Within harmonic transition-state theory on RPBE//rev-vdW-DF2, O₃(a) → O₂(a) + O(a) on the Ru(0001) surface with a preadsorbed oxygen density of 9.8 atoms/nm² (slab cell with a surface area of 1.02 nm²) (remark: any barrier to entering the layer is left out; no saddle was found on the path) is found to have a decadic logarithm of the reactive sticking coefficient at 300 °C in the absence of blocking by the layer of 0.0.
the reaction Rh(C2H4)2(Cp)* → Rh(cyclo[CCHCHCHCH])(C2H4)2* + H* on Rh(111) precovered with 7.6 CO per nm² (1.57 nm² cell) was studied in harmonic transition-state theory on RPBE//rev-vdW-DF2 (remark: any barrier to entering the layer is left out; may be too fast, as any rise to the separated fragments isn't counted), where its decadic logarithm of the reactive sticking coefficient at 300 °C in the absence of blocking by the layer equals -15.0.
Within harmonic transition-state theory on rev-vdW-DF2, the reaction HCOOH* → HCOO* + H* on Mo(110) precovered with 2.3 (EtCp) per nm² (1.75 nm² cell) (remark: this method missed its lab check on clean surfaces' barriers; any barrier to entering the layer is left out) is found to have a decadic logarithm of the reactive sticking coefficient at 300 °C in the absence of blocking by the layer of 0.0.
the elementary step HCOOH* ⟶ CHOH* + O* on an Ir(211) surface precovered with hexafluoroacetylacetonate at 1.6 nm⁻² (1.82 nm² cell, hfac: hexafluoroacetylacetonate) was studied in harmonic transition-state theory on optB88-vdW//rev-vdW-DF2 (remark: the same calculation in rev-vdW-DF2 missed its lab check on clean surfaces' barriers; any barrier to entering the layer is left out), where its decadic logarithm of the reactive sticking coefficient at 300 °C in the absence of blocking by the layer equals -0.5.